DFT results

formula, space group, case, theory, remark, result
TiV₂N, P4/nmm, "neutral vanadium on the Ti site, 32-atom host supercell", GGA-PBEsol, -, D(E) averaged from about 0.4 eV below to about 0.4 eV above EF 0.803 states/eV per atom
Ti2Mo, I4/mmm, "Zr substituting for Ti, 1 in 18", BEEF-vdW, -, D(E) averaged from about 0.4 eV below to about 0.4 eV above EF 1.520 states/eV per atom
Ga₃BN₂As₂, P1, -, MS-PBEl, "doubtful: the average over energy may be far from the value at the Fermi level itself, and can even change the other way", D(E) averaged from about 0.4 eV below to about 0.4 eV above EF 0.058 states/eV per atom
La₂AuZnSi₂, P6̄m2, "Y substituting for La, site fraction 1/8", HSE06, -, D(E) averaged from about 0.4 eV below to about 0.4 eV above EF 0.529 states/eV per atom
ScPdAuZn, F-43m, "neutral Sc-on-Pd antisite, 32-atom cell", r²SCAN, -, D(E) averaged from about 0.4 eV below to about 0.4 eV above EF 0.537 states/eV per atom
Cu2GaBSe4, Ama2, -, GGA-PBEsol, -, D(E) averaged from about 0.4 eV below to about 0.4 eV above EF 0.110 states/eV per atom
Y₆BiO₁₂, R3̄, "S substituting for O (3-fold site), x_S = 8.33%", AM05, -, D(E) averaged from about 0.4 eV below to about 0.4 eV above EF 0.463 states/eV per atom
SrMgAgAl₂, Imm2, "neutral Al vacancy (5-fold site), 25-atom host supercell", r2SCAN+D3(BJ), -, D(E) averaged from about 0.4 eV below to about 0.4 eV above EF 0.483 states/eV per atom
VMo₂TaS₈, P6̄m2, "neutral S vacancy (site 4 of 4), 36-atom host supercell", rVV10, -, D(E) averaged from about 0.4 eV below to about 0.4 eV above EF 0.356 states/eV per atom; spin polarization near EF 6.61 %; total magnetic moment per cell 1.476 μB; maximum site-projected spin moment 0.421 μB
Ti₃Ni₂Au₃, P6̄2m, -, HSE06, "doubtful: the average over energy may be far from the value at the Fermi level itself, and can even change the other way", D(E) averaged from about 0.4 eV below to about 0.4 eV above EF 0.472 states/eV per atom
RhZn₂Ga, P4/mmm, "neutral Ga vacancy, 32-atom host supercell", r2SCAN+rVV10, -, D(E) averaged from about 0.4 eV below to about 0.4 eV above EF 0.400 states/eV per atom
Cu2Al3, P-3m1, "Zn substituting for Al (6-fold site), 1 in 18", HSE06, -, D(E) averaged from about 0.4 eV below to about 0.4 eV above EF 0.218 states/eV per atom